crystal, space group, theory, result
Zr2CuGe4, Cmcm, r²SCAN, phonon-limited resistivity at 300 K along the best direction in r2SCAN 20.43 μΩ cm
NaBa4Cd3, P4/mmm, r²SCAN, phonon-limited resistivity at 300 K along the best direction in r2SCAN 53.29 μΩ cm; ratio of the highest to the lowest resistivity by direction in r2SCAN 2.84; phonon-limited resistivity at 77 K by Ziman's formula in r2SCAN 15.86 μΩ cm; rise of the phonon-limited resistivity with temperature at 300 K in r2SCAN 0.338 % per K; Drude lifetime of the electrons at 300 K 8.6 fs; plasma energy in r2SCAN 2.89 eV
Sc3Rh2Ga9, Immm, r²SCAN, phonon-limited resistivity at 300 K along the best direction in r2SCAN 31.24 μΩ cm
Y3Pd4, R-3, r²SCAN, phonon-limited resistivity at 300 K along the best direction in r2SCAN 30.66 μΩ cm
PdAu, I4_1/amd, r²SCAN, phonon-limited resistivity at 300 K along the best direction in r2SCAN 3.34 μΩ cm; ratio of the highest to the lowest resistivity by direction in r2SCAN 1.23; phonon-limited resistivity at 77 K by Ziman's formula in r2SCAN 0.66 μΩ cm; rise of the phonon-limited resistivity with temperature at 300 K in r2SCAN 0.350 % per K; Drude lifetime of the electrons at 300 K in r2SCAN 62.4 fs; plasma energy in r2SCAN 4.70 eV
TiV3Zn2C2, P3m1, r²SCAN, phonon-limited resistivity at 300 K along the best direction in r2SCAN 69.95 μΩ cm
Zr2Si, I4/mcm, r²SCAN, phonon-limited resistivity at 300 K along the best direction in r2SCAN 11.99 μΩ cm; ratio of the highest to the lowest resistivity by direction in r2SCAN 2.59; phonon-limited resistivity at 77 K by Ziman's formula in r2SCAN 2.42 μΩ cm; rise of the phonon-limited resistivity with temperature at 300 K in r2SCAN 0.380 % per K; Drude lifetime of the electrons at 300 K in r2SCAN 19.2 fs; plasma energy in r2SCAN 3.54 eV
CsCl-type ScRh, -, r²SCAN, phonon-limited resistivity at 300 K along the best direction in r2SCAN 3.64 μΩ cm